DFT results

hydroxylated monoclinic HfO2(-111), with 2.3 terminal OH and 2.3 bridging OH per nm², O atom (bonded to C and Ti, and to Hf of the surface; one of 3 alike) of intact adsorbed Ti(OMe)4, coverage 0.76 per nm² by r2SCAN on r2SCAN+rVV10 geometries (remark: a bond of the surface opens) → Bader charge on O in the ground state -1.20 e, Bader charge on core-ionised O, counting the hole's positive charge -0.73 e, ΔN_Bader of the adsorbate (core-hole state minus ground state, overestimates charge transfer) 0.20, spread of initial-state O 1s binding-energy shifts over like sites (maximum minus minimum) 0.52 eV
bare Al(111), surface Al atom (bonded to 6 Al, and to N of the adsorbate; 0.7 Å above the adsorbate-free surface's top heavy atom) beside the adsorbed product of the step SiH3(NiPr2) → SiH3* + NiPr2*, coverage 0.91 per nm² by r2SCAN on r2SCAN+rVV10 geometries (remark: the product may have lower forms) → Bader charge on Al in the ground state 1.00 e, Bader charge on core-ionised Al, counting the hole's positive charge -0.02 e
amorphous HfO2 on amorphous SiO2, added O atom (bonded to 1 Si at 1.60 Å and 1 Hf at 1.96 Å with an angle of 128°; 1.4 Å into the amorphous SiO2 from the interface) at interstitial O (charge -2; 1.4 Å into the amorphous SiO2 from the interface) in a stack by HSE06 (remark: one small model of the interface; includes a wider rearrangement of the stack) → IAO partial charge on O in the ground state -0.84 e
amorphous Si3N4 with surface densities of 4.3 F per nm² and 4.3 NH per nm², O atom (bonded to H and C, and to Si of the surface; donating an H bond to N) of intact adsorbed MeOH, at a coverage of 0.86/nm² by PBEsol ΔSCF on r2SCAN+rVV10 geometries (remark: not checked against measurements; one small patch, and a learned potential made the glass; the surface is metastable, as it has a lower form) → O 1s core-electron binding energy shift (ΔCEBE) relative to O bonded to H and C in an isolated methanol molecule -0.26 eV
anatase TiO2 supercell of 12 formula units containing 4 P substituted for Ti and 1 Ti vacancy, space group P1, lowest-energy configuration sampled, fully relaxed at zero pressure, a ≤ b in the parent anatase frame, single domain, strain held fixed, 0 K by r2SCAN+rVV10 with PBEsol's Born charges and ε∞ (remark: this method missed its lab check; the anatase cell is partly reconstructed) → ⟨εs⟩ 20.7, zero-frequency relative permittivity along a 19.7, b-axis static dielectric constant 26.6, c-axis static dielectric constant 15.7
substitutional Fe on the B site (Fe_B) in freestanding monolayer h-BN by dielectric-dependent range-separated hybrid r2SCAN (remark: such values missed their lab check) → charge-state transition level (0/1+) referenced to the VBM 0.64 eV, CTL (+1/0) w.r.t. vacuum -7.20 eV, charge-state transition level (1−/0) referenced to the VBM 4.91 eV, CTL (0/-1) w.r.t. vacuum -2.94 eV
Sb_6/Ge(100)-p(2×2), clean, asymmetric dimers, most stable horizontal arrangement by r2SCAN+rVV10 → shortest Sb-Sb internuclear distance in the cluster 2.85 Å, shortest interatomic distance to Ge in the surface 2.65 Å, Q_Bader of the cluster 0.24 e, net Hirshfeld spin moment of the cluster 0.0 μ_B, E_adh, frozen free-cluster reference (positive = bound) 10.14 eV
diffusion of the pair of substitutional Mn and a vacancy on Si sites along the (131) twin boundary in C54 TiSi2, with a the shortest axis and c the longest by PBEsol (remark: not checked against measurements) → migration barrier along [10-1] 1.41 eV, in-plane diffusion barrier normal to [10-1] 1.92 eV, lowest activation energy for migration along the boundary minus that in the bulk 0.67 eV, migration barrier in the easiest direction minus the bulk's, plus the segregation energy -1.19 eV
Mo interstitial in a-SrTiO3, average of the lowest-energy sites of the cells by r²SCAN (remark: not checked against measurements; a learned potential made the glass) → charge-state transition level (5+/6+) referenced to the VBM 1.06 eV, charge-state transition level (4+/5+) referenced to the VBM 1.61 eV, charge-state transition level (3+/4+) referenced to the VBM 2.13 eV, charge-state transition level (0/3+) referenced to the VBM 2.86 eV
bilayer of GaSe-type Ga2SSe (S-Ga-Ga-Se from the bottom) on GaSe in AbbA CaaC stacking, site order bottom to top, uppercase = anion, coherently strained layers by LDA (remark: not checked against measurements) → E_VBM − E_vac (top side) -5.559 eV, conduction band edge with respect to the vacuum level above the slab -3.976 eV
rutile germania (P42/mnm), Si atom occupying a Ge lattice site adjacent to a F atom occupying an O lattice site, charge +1, C2v symmetry, atom: the defect's F, with 2 Ge, 1 Si and 1 O as neighbours by r²SCAN → single-atom spring constant k_max along the stiffest direction with all other atoms clamped 11.7 eV/Å², on-site IFC (intermediate axis, other atoms fixed) 8.74 eV/Å², minimum principal value of the onsite force-constant tensor Φii (all other atoms clamped) 5.52 eV/Å²
Hf_Si near the o-Hf0.5Zr0.5O2(100)/a-SiO2 interface, 2.1 Å into the amorphous SiO2 from interface 2, at a site bonded to 4 O, Fermi level at the VBM of orthorhombic Hf0.5Zr0.5O2, against hcp Hf and Si by HISS (remark: one site in one model; includes a wider rearrangement of the stack; not converged with the cell's size; its depth differs with its charge; a hybrid's energy for a metal is a doubtful reference; not checked against measurements) → defect formation energy in charge state +4 -9.35 eV, defect formation energy in charge state +3 -7.13 eV